Q: What does transition-state theory on HSE06-D3(BJ)//r²SCAN+rVV10 give for the reaction SiH3Cl(g) → SiH2Cl* + H* (dissociative adsorption; SiH2Cl goes to the Ge atom and H to the Sn atom) at the two atoms of one dimer (bare Ge and bare Sn) on otherwise H-terminated Ge(001)-(2×1) (2.56 nm² supercell) (remark: r2SCAN+rVV10 missed its lab check on barriers)?
A: The lg(r/s⁻¹) per free surface site, gas → TS, 1 Torr, 300 °C is -1.4, the lg(r/s⁻¹) per free surface site, gas → TS, 1 Torr, 400 °C is -0.9, the lg(r/s⁻¹) per free surface site, gas → TS, 1 Torr, 500 °C is -0.6, the log10(k/s⁻¹) from the adsorbed state at 300 °C is 4.1, the log10(k/s⁻¹) from the adsorbed state at 400 °C is 5.2 and the log10(k/s⁻¹) from the adsorbed state at 500 °C is 6.1.

Task: estimate the r2SCAN meta-GGA result for an O atom (bonded to 1 In, 2 Ga and 1 Zn; 2.39 Å from the defect) at interstitial H (charge -1; as a hydroxyl; nearest metals Ga at 2.4 Å, Ga at 2.7 Å, Ga at 2.7 Å, In at 2.7 Å and In at 2.8 Å) in a-InGaZnO (In:Ga:Zn = 1:3:2) (remark: such values missed their lab check; a learned potential made the glass; metals trap two of the electrons, and in HSE06 such forms are almost never as stable as charge +1).
Answer: ¹⁷O quadrupole coupling constant (C_Q) -1.88 MHz and quadrupole asymmetry parameter η 0.65

Task: estimate the DD-PBE0 on HSE06 geometries result for a Mg–In defect pair (Mg_Ga–In_Ga) in monoclinic Ga2O3 (charge 0, spin 1/2, on the Ga site with 6 O at a mean 2.00 Å and the Ga site with 6 O at a mean 2.00 Å, about C1 symmetry, nucleus: O with 2 Ga at 1.80 to 1.82 Å and 1 Mg at 1.97 Å, 2.87 Å from the atom with the most spin).
Answer: isotropic hyperfine interaction with the oxygen-17 nucleus -5.01 MHz, uniaxial hyperfine constant b of the oxygen-17 nucleus (A∥ = a + 2b) -4.78 MHz, e²qQ/h for ¹⁷O 5.49 MHz and site spin magnetisation (Voronoi-cell integration) 0.025 electrons

Q: What does DFT-LDA give for B1 CaO with 2 substitutional Mg on the Ca sublattice per 16-formula-unit supercell (one quasi-random cell, stress-free, space group Fmmm) (remark: not checked against measurements)?
A: The calculated band gap is 3.60 eV.

Task: estimate the PBEsol at r²SCAN's lattice result for a B–As defect pair (B_Ga–As_N) in GaN (charge 0, Cs symmetry, local vibrational mode: the 3rd highest of 5, in a phonon gap) (remark: its lab check passed, but had no case like this).
Answer: harmonic wavenumber ν̃ 433 cm-1

Task: estimate the r2SCAN meta-GGA result for an In atom (bonded to 5 O at 2.00 to 2.18 Å) (the lower in coupling of 2 such) in a-In-Ga-O (cation ratio In:Ga = 2:1) (quenched, defect-free, sample ID 8) (remark: such values missed their lab check, which had only other elements; a learned potential made the glass).
Answer: ¹¹⁵In quadrupolar coupling constant C_Q 140 MHz and quadrupole asymmetry parameter η 0.62

Task: estimate the PBEsol on r²SCAN geometries result for an excess Re atom in non-crystalline Ru37Ta37N26 (starting positions at the largest voids, after relaxation, mean over sites) (remark: the same calculation in r2SCAN missed its lab check; a learned potential made the glass; single hops understate the barrier to diffusion).
Answer: lowest single-hop migration barrier 1.47 eV and saddle-point energy of the lowest-barrier hop relative to bulk Re 2.90 eV

Task: estimate the r²SCAN+rVV10 result for the band of the O-H stretch of hydrogen-bonded OH bonded to In and Si (one mode per cell) at the reacting site after the step In-O-H* + HfCl4 → In-O-HfCl3* + HCl (earlier: InMe3 binds at O-H and loses Me as CH4, then H2O replaces the grafted group's Me with OH, releasing CH4 (twice)) on α-cristobalite SiO2(101) slab bearing 4.9 single silanols (≡Si-OH) per square nanometer of surface (1.6 nm² surface cell) (remark: such values missed their lab check in r2SCAN+rVV10; the product may have lower forms).
Answer: band position (harmonic approximation) 3259 cm-1 and harmonic band position after H → D exchange 2378 cm-1

Task: estimate the DD-PBE0 on HSE06 geometries result for a Ti–Na defect pair (Ti_Mg–Na_Mg) in MgO (charge -1, spin 1, about C2v symmetry, nucleus: O with 6 Mg at 2.10 to 2.11 Å, 4.72 Å from the atom with the most spin, mean of 4 alike).
Answer: isotropic hyperfine interaction with the oxygen-17 nucleus -0.29 MHz, uniaxial hyperfine constant b of the oxygen-17 nucleus (A∥ = a + 2b) -0.12 MHz, e²qQ/h for ¹⁷O 0.08 MHz and site spin magnetisation (Voronoi-cell integration) 0.001 electrons

Task: estimate the DD-PBE0 on r²SCAN geometries result for a-C:H (36% H) containing one added Mg atom (charge state +1, EF at midgap, averaged over the lowest-energy site of each cell) (remark: not checked against measurements; the glass is a bond-switching model; charge or spin leaves the guest in some cells).
Answer: incorporation energy relative to an isolated Mg atom 0.35 eV

Q: What does HSE06 on r²SCAN geometries give for a Ga atom (bonded to 5 O; 3.13 Å from the defect) at an O vacancy holding two H (charge +2; as one H on metal and a hydroxyl; the missing O was bonded to 1 In and 2 Ga; nearest metals Ga at 1.8 Å, Ga at 1.9 Å, In at 2.3 Å, Ga at 3.1 Å and Ga at 3.3 Å) in a-In-Ga-O (cation ratio In:Ga = 1:5) (remark: such values missed their lab check; a learned potential made the glass; the sign means little, as η is near 1)?
A: The C_Q(⁷¹Ga) is 10.3 MHz.

Q: What does r²SCAN ΔSCF on r²SCAN+rVV10 geometries give for a Cl atom (bonded to Al; accepting an H bond from O; Cl-Al 2.19 Å; one of 3 alike) of intact adsorbed Al2Cl6 on hydroxylated α-Al2O3(0001) slab carrying 15.3 bridging OH groups per square nanometer of surface (adsorbed at a surface density of 0.73 × 10¹⁴ per cm²) (remark: its lab check passed, but had no case like this; partly dissociated, with a bond stretched by over 18%)?
A: The Cl 2p3/2 core ionization energy (relative to the vacuum level of the surface with no adsorbate, calibrated using one experimental peak) is 202.15 eV.